Calculated properties

methylated amorphous SiO2 with 2.8 Si-CH3/nm² and 1.4 OH/nm² (model of SiOCH), 1-octanethiol adsorbed, A = 2.90 nm², P = 10 Pa by transition-state theory on HSE06-D3(BJ)//r2SCAN+rVV10 (remark: not checked against measurements; one patch of a glass that a learned potential made; the slab may have a lower form) => log10(θ) at adsorption-desorption equilibrium for the intact molecule, 250 °C, reactions ignored -5.8
bare W(110), H2 adsorbed on a full inhibitor layer of acetylacetone (enol) (bound by Hacac → C5H7O2* + ½ H2; 2.7 per nm²), 1.48 nm² cell, gas at 10 Pa by transition-state theory on rev-vdW-DF2//r2SCAN+rVV10 (remark: r2SCAN+rVV10 missed its lab check on layers' densities and losses) => log10(θ) at adsorption-desorption equilibrium for the intact molecule, 250 °C, reactions ignored -7.5
clean (0001) surface of ruthenium, Hf(NO3)4 adsorbed on a full inhibitor layer of aniline (bound by aniline → C6H6N* + ½ H2; 1.9 per nm²), A = 1.57 nm², P = 10 Pa by transition-state theory on optB88-vdW//r2SCAN+rVV10 (remark: not checked against measurements; with estimated vibrations) => log10(θ) at adsorption-desorption equilibrium for the intact molecule, 250 °C, reactions ignored 0.0
a-Al2O3 slab with 7.2 surface OH per nm², tricarbonyl(trimethylenemethane)ruthenium adsorbed on a full inhibitor layer of ethanol (bound by EtOH + OH* → C2H5O* + H2O; 5.4 per nm²), less one molecule per cell,, A = 1.11 nm², P = 10 Pa by transition-state theory on ωB97M-V//r2SCAN+rVV10 (remark: not checked against measurements; one patch of a glass that a learned potential made; the slab has a lower form; with estimated vibrations) => log10(θ) at adsorption-desorption equilibrium for the intact molecule, 250 °C, reactions ignored -6.8
amorphous Si3N4 surface with 4.3 NH2 nm⁻² and 4.3 NH nm⁻², tetrakis(dimethylamido)hafnium adsorbed on a full inhibitor layer of butyltrihydroxysilane (bound by Si(nBu)(OH)3 + NH2* → SiC4H11O3* + NH3; 3.4 per nm²), less one molecule per cell,, A = 1.16 nm², P = 10 Pa by transition-state theory on ωB97M-V//r2SCAN+rVV10 (remark: not checked against measurements; one patch of a glass that a learned potential made; the reference layer relaxed to a lower form; the slab has a lower form; with estimated vibrations) => log10(θ) at adsorption-desorption equilibrium for the intact molecule, 250 °C, reactions ignored -3.0
a-HfO2 slab with 6.7 surface OH per nm², Mo(CO)6 adsorbed, A = 1.19 nm², P = 10 Pa by transition-state theory on optB88-vdW//r2SCAN+rVV10 (remark: not checked against measurements; one patch of a glass that a learned potential made) => log10(θ) at adsorption-desorption equilibrium for the intact molecule, 250 °C, reactions ignored -5.8
clean (110) surface of molybdenum, MoO2Cl2 adsorbed on a full inhibitor layer of hexafluoroacetylacetone (enol) (bound by Hhfac → C5HO2F6* + ½ H2; 2.6 per nm²), A = 1.54 nm², P = 10 Pa by transition-state theory on rev-vdW-DF2//r2SCAN+rVV10 (remark: not checked against measurements; it binds more strongly between the inhibitors; with estimated vibrations) => log10(θ) at adsorption-desorption equilibrium for the intact molecule, 400 °C, reactions ignored -11.2
clean (100)-oriented TiN surface, (1-ethyl-1,4-cyclohexadiene)(ethylbenzene)ruthenium adsorbed on a full inhibitor layer of acetic acid (bound by AcOH → C2H3O2* + ½ H2; 5.6 per nm²), less one molecule per cell,, A = 1.78 nm², P = 10 Pa by transition-state theory on rev-vdW-DF2//r2SCAN+rVV10 (remark: not checked against measurements; with estimated vibrations) => log10(θ) at adsorption-desorption equilibrium for the intact molecule, 250 °C, reactions ignored -7.5